## wurtzite AlN [P63mc], Ga on Al's site next to a vacancy of N, charge 0, spin 1/2, about C1 symmetry, nucleus: Al with 3 N at 1.89 to 1.91 Å, 2.96 Å from the atom with the most spin
PBEsol on HSE06 geometries results
aluminum-27 nuclear quadrupole coupling eQV_zz/h: 9.96 MHz
Voronoi spin population of the atom: 0.086 electrons

## alpha-Al2O3 [R-3c], Ca on Al's site next to interstitial Cu, charge +2, spin 1, about C1 symmetry, nucleus: Al with 6 O at 1.80 to 1.99 Å and 1 Cu at 2.27 Å, 2.27 Å from the atom with the most spin
r²SCAN on HSE06 geometries results
aluminum-27 nuclear quadrupole coupling eQV_zz/h: -1.15 MHz
Voronoi spin population of the atom: -0.005 electrons